Task: estimate the DFT-r2SCAN result for polar orthorhombic (Pca21) ZrO2 with Sc on 6.25% of the cation sites and Mo on 3.12% of the cation sites (stress-free, one quasi-random Zr29Sc2MoO64 cell, single domain, axis 1 the long one and 3 along the polarization as counted from fluorite) (remark: not checked against measurements).
Answer: elastic stiffness coefficient c11 (Voigt notation) 294 GPa, elastic stiffness coefficient c22 (Voigt notation) 363 GPa, elastic stiffness coefficient c33 (Voigt notation) 362 GPa, elastic stiffness coefficient c23 (Voigt notation) 111 GPa, elastic stiffness coefficient c13 (Voigt notation) 74 GPa and elastic stiffness coefficient c12 (Voigt notation) 103 GPa

Q: What does DFT-PBEsol give for polar orthorhombic (Pca21) HfO2 ((101) film at +1% biaxial strain, single domain, axis 1 the long one and 3 along the polarization as counted from fluorite) (remark: not checked against measurements)?
A: The elastic stiffness coefficient c11 (Voigt notation) is 369 GPa, the elastic stiffness coefficient c22 (Voigt notation) is 400 GPa, the elastic stiffness coefficient c33 (Voigt notation) is 386 GPa, the elastic stiffness coefficient c23 (Voigt notation) is 126 GPa, the elastic stiffness coefficient c13 (Voigt notation) is 109 GPa and the elastic stiffness coefficient c12 (Voigt notation) is 137 GPa.

Task: estimate the DFT-PBEsol result for wurtzite-type AlN with calcium substituted on 33.3% and tantalum on 16.7% of the cation sites (stress-free, Al24Ca16Ta8N48 SQS supercell, one configuration, monodomain) (remark: not checked against measurements).
Answer: elastic stiffness coefficient c11 (Voigt notation) 187 GPa, elastic stiffness coefficient c12 (Voigt notation) 109 GPa, elastic stiffness coefficient c13 (Voigt notation) 91 GPa, elastic stiffness coefficient c33 (Voigt notation) 119 GPa and elastic stiffness coefficient c44 (Voigt notation) 66 GPa

Q: What does DFT-r2SCAN give for wurtzite-type GaN with antimony substituted on 4.17% of the cation sites (stress-free, Ga46Sb2N48 SQS supercell, one configuration, monodomain) (remark: not checked against measurements)?
A: The elastic stiffness coefficient c11 (Voigt notation) is 336 GPa, the elastic stiffness coefficient c12 (Voigt notation) is 127 GPa, the elastic stiffness coefficient c13 (Voigt notation) is 96 GPa, the elastic stiffness coefficient c33 (Voigt notation) is 364 GPa and the elastic stiffness coefficient c44 (Voigt notation) is 91 GPa.